DFT results

When C₂₈H₂₀N₆ (space group P1̄) is calculated with r2SCAN+rVV10, the volume is 10.0 Å³ per atom.

We ran r2SCAN+U on V₂TaMnO₈ (space group Cmmm) and found that its electrons per atom (filled shells, Mn 3d) is 4.9, its band centre from the valence band top (filled shells, Mn 3d) is -4.27 eV, its electrons per atom (filled shells, Ta 5d) is 2.2, its band centre from the valence band top (filled shells, Ta 5d) is -5.40 eV, its electrons per atom (filled shells, V 3d) is 2.9 and its band centre from the valence band top (filled shells, V 3d) is -3.55 eV.

When Bi₂SrLi₂Na₂ (space group R3̄m) is calculated with r2SCAN shifted to the HSE06 gap + SOC, the refractive index at long wavelengths is 3.23, the electronic permittivity is 10.5, the refractive index at 589 nm is 4.04, the birefringence at long wavelengths is 0.139, the birefringence at 589 nm is 0.137 and the onset of direct absorption at 1 per μm is 0.69 eV.

We ran r2SCAN+rVV10 shifted to the HSE06 gap on TaOI₂Cl (space group C2/m) and found that its theoretical onset above band gap is 0.36 eV, its onset of direct absorption at 10 per μm is 2.72 eV, its direct absorption at 589 nm is 0.088 per μm and its efficiency of an ideal solar cell 0.5 μm thick by direct absorption is 14.9 %.

When RhNiNb₂ (space group I4/mmm) is calculated with DFT-r2SCAN, the quadrupole coupling size (Ni) is 2.87 MHz, the highest NQR line (Ni) is 1.44 MHz, the field gradient Vzz (Rh) is -0.31 ×10²¹ V/m² and the field gradient's asymmetry (Rh) is 0.00.

When Pd₄NiTi₅ (space group P4/mmm) is calculated with DFT-r2SCAN, the mean Bader charge (Ti) is 1.25 e, the mean Bader charge (Ni) is -1.30 e and the mean Bader charge (Pd) is -1.24 e.

We ran DFT-r2SCAN on TaPa₃Na₄N₈ (space group R3̄m) and found that its nearest neighbours (Ta–N) is 2.16 Å, its nearest neighbours (Pa–N) is 2.26 Å and its nearest neighbours (Na–N) is 2.63 Å.

We ran DFT-r2SCAN on GaTi₄SiN₂ (space group P6̄m2) and found that its mean interband ε2 from 800 to 2500 nm is 37.